Simulation summary

Q: What does HSE06 give for the (010) surface of Eu2CN2Cl2 (C2/m) (10.3 Å film)?
A: The calculated band gap Eg is 2.42 eV.

Task: estimate the LDA result for a neutral strontium vacancy in Pt1 Sr1 Zn1 (P4/nmm) (24-atom cell, from the pure elements) (remark: doubtful: it includes the strain energy of another functional's geometry).
Answer: defect formation energy 3.81 eV

Q: What does LAK give for O16 Si4 Ti1 Zr3 (C2)?
A: The hole conductivity effective mass (directional harmonic mean) is 1.612 m₀.

Task: estimate the r2SCAN result for the (100) facet of Au1 P4 Sn5 (I4/mmm) (5.9 Å film) (remark: doubtful: the cells may differ in a second way, such as a distortion that only some of them made, so their differences needn't come from the stated change).
Answer: specific surface energy 0.66 J/m2

Task: estimate the r2SCAN+rVV10 result for the (100) facet of Ba1 Br3 Rb1 (Pmmn) (12.2 Å film).
Answer: valence band maximum below the vacuum level 5.66 eV

Q: What does r2SCAN give for a zirconium-for-zinc substitution (site 2 of 2) in 4H-zinc monosulfide (P6_3mc) (1 in 16)?
A: The substitutional energy is 1.10 eV.

Q: What does r2SCAN give for Sr substituting for La in LaAgIn5 (P4/mmm) (1 in 4)?
A: The lattice constant a is 4.893 Å, the unit-cell parameter c is 7.589 Å, the average nearest-neighbor distance at the 14-coordinate dopant site is 3.433 Å and the volume change per atom is 0.479 %.

Q: What does r2SCAN give for Hf3TiNi4Ga2Bi2 (C2) (remark: doubtful)?
A: The conduction-band effective mass is 0.61 m₀.

Task: estimate the HLE17 result for a cadmium-for-titanium substitution in geikielite (magnesium titanium trioxide) (R-3) (25% Cd).
Answer: total spin moment per cell 2 μ_B and max. atomic spin moment ms 0.519 μ_B

Task: estimate the r2SCAN result for Mo8Co5Ir3 (Fmm2).
Answer: mean bond length at the Co site for 12-fold coordination 2.666 Å

Q: What does r2SCAN+SOC give for Ga1 In2 N5 Sc2 (C2/m)?
A: The volume is 11.5 A^3/atom.

Q: What does PBEsol give for Rh2 Sn2 Sr1 (P4/nmm)?
A: The stiffness matrix element C33 is 136.6 GPa, the stiffness matrix element C44 is 31.36 GPa, the Poisson's ratio (Voigt–Reuss–Hill average) is 0.369, the polycrystalline longitudinal elastic wave velocity vl is 4.175 km s⁻¹, the polycrystalline transverse sound velocity is 1.900 km s⁻¹ and the θD from the mean sound velocity is 228.6 K.

Task: estimate the MACE-MPA-0 (machine-learned potential) result for Mo1 Pd3 Rh5 (Imm2).
Answer: bulk modulus B 223 GPa

Q: What does SG4 give for a neutral Ba vacancy in Ba2PdCu3Sb4 (P-4m2) (30-atom cell, from the pure elements) (remark: doubtful: it includes the strain energy of another functional's geometry)?
A: The defect formation energy is 4.16 eV.

Task: estimate the rVV10 result for a sheet of ZrOTe (P4/nmm) (1 layer).
Answer: CBM depth below vacuum 4.62 eV

Q: What does r2SCAN give for the (100) facet of Ag1 La1 Se3 Sr1 (P2_1/m) (7.6 Å film)?
A: The specific surface energy is 0.73 J/m2.

Task: estimate the LDA result for a thin film exposing the (010) face of Ge1 Mo1 Pt2 Si2 (about 9 Å thick (on the ordered crystal's own axes)).
Answer: vacuum work function 4.43 eV

Q: What does r2SCAN give for the (110) facet of Ga2 Y1 Zn4 (Cmmm) (11.6 Å film)?
A: The average nearest-neighbor distance ⟨dNN⟩ is 2.577 Å, the slab thickness between the outermost nuclei is 10.98 Å and the shortest interatomic distance d_min is 2.440 Å.

Task: estimate the PBEsol+D3(BJ) result for a neutral gallium vacancy (site 1 of 2) in Ga4 In1 Te7 (Pmn2_1) (24-atom cell, from the pure elements) (remark: doubtful: it includes the strain energy of another functional's geometry).
Answer: defect formation energy 1.88 eV

Task: estimate the r2SCAN result for a copper-for-palladium substitution (4-fold site) in Pd3 Si4 Sr2 Zn1 (C222) (1 in 9).
Answer: DOS within ~0.4 eV of EF 0.374 states/eV per atom

Q: What does r2SCAN give for the (100) facet of Ni4 Sb2 Y1 (P4_2/mnm) (7.4 Å film)?
A: The DOS within ~0.2 eV of EF is 1.205 states/eV per atom.

Task: estimate the SOGGA result for a neutral phosphorus interstitial in B1 Ga3 P4 (Amm2) (32-atom cell) (remark: doubtful: the moment doesn't fit the electron count, so bands are partly filled on this k-mesh).
Answer: total spin moment per cell 0.564 μ_B and max. atomic spin moment ms 0.082 μ_B

Task: estimate the r2SCAN+SOC result for a neutral B interstitial in HfTi2AlN (Cmcm) (30-atom cell, from the pure elements) (remark: doubtful: it includes the strain energy of another functional's geometry).
Answer: defect formation energy 0.72 eV

Experiment gives NbP2 (C2/m) a density of 5.392 g/cm³ (X-ray).
Task: estimate the r2SCAN result for niobium diphosphide (C2/m).
Answer: lattice constant a 8.866 Å, b lattice parameter 3.292 Å, unit-cell parameter c 7.548 Å, density ρ 5.342 g cm⁻³, average nearest-neighbor distance ⟨dNN⟩ 2.458 Å and cell angle beta (conventional cell) 119.1 degrees